First-principles data

Calculations on NiNO2F6 (space group Cmmm) with HSE06+D3(BJ) yield a net magnetic moment μ of 0.10 Bohr magnetons per atom.